Simulation summary

Cu₆TiWSe₈ [F-43m, No. 216] / PBEsol / volume: 21.2 Å³ per atom
Cu₂InGaS₄ [I-42m, No. 121], at 6 GPa / r2SCAN / mean electron effective mass: 0.15 electron masses
PbB2O4 [Cccm] / PBEsol / volume: 11.1 Å³ per atom
La₄Zn₄InSn₃ [Pm, No. 6] / PBEsol / volume: 24.5 Å³ per atom
BSe [R-3m, No. 166], at 1 GPa / HSE03 / calculated smallest direct gap: 3.740 eV / hole mass (harmonic mean over directions): 0.519 m_e
NaLiGeTeO₆ [R3, No. 146] / GW (G0W0@r2SCAN) / calculated smallest direct gap: 6.479 eV
FeCoNi₂ [I4/mmm, No. 139], +1.2% biaxial strain in the (001) plane / optPBE-vdW / volume: 11.3 Å³ per atom
LaFeIrSn2 [I-4m2] / LDA (remark: not the ground state) / density of states within about 0.2 eV of the Fermi level: 1.313 states/eV per atom / spin polarisation near the Fermi level: -34.49 % / largest spin moment on one atom: 2.011 μB
L21-TiNi₂Al / TM / volume: 12.4 Å³ per atom
Tl5HF4 [C2/m], on the lattice of Cs5HF4 / PBEsol / hole mass (harmonic mean over directions): 0.822 m_e
HfNi2Al5 [I4/mmm] / AM05 / calculated band gap: 0.00 eV
Ti₈PdAuZn₂ [I4/mmm, No. 139] / PBEsol / lowest optical phonon at the zone centre (negative if imaginary): 11.65 cm⁻¹
Mn₅Co [P-62m, No. 189] / MACE-MPA-0 (machine-learned potential) / bulk modulus: 182 GPa
Pb2TiSiO6 [P4/mmm] / HSE06 / calculated band gap: 1.97 eV
TaMoN₂ [Pmm2, No. 25] / PET-MAD-S 1.6 (machine-learned potential) / volume: 10.4 Å³ per atom
CaCoNiSn₂ [I-4m2, No. 119] / PET-OMat-S (machine-learned potential) / elastic constant C44: 3.30 GPa / Poisson's ratio (Hill average): 0.437 / longitudinal speed of sound in a polycrystal: 3.503 km/s / transverse speed of sound in a polycrystal: 1.171 km/s / elastic Debye temperature: 144.6 K